Compound & Case & Theory & Remark & ²⁷Al quadrupolar coupling constant [MHz] & Spin-up minus spin-down electron count in the atom's Voronoi cell [electrons] \\
\hline
corundum (aluminium oxide) & O–Ge defect pair (O(i)–Ge(Al)), charge 0, spin 1/2, about C1 symmetry, nucleus: Al with 7 O at 1.85 to 2.15 Å, 1.87 Å from the atom with the most spin & r²SCAN on HSE06 geometries & this charge is never the stable one & 2.28 & -0.007 \\
aluminum nitride & Hf–Ca defect pair (Hf(Al)–Ca(Al)), charge -1, spin 1/2, about C1 symmetry, nucleus: Al with 4 N at 1.81 to 1.90 Å, 3.29 Å from the atom with the most spin & r²SCAN on HSE06 geometries & - & -3.89 & 0.008 \\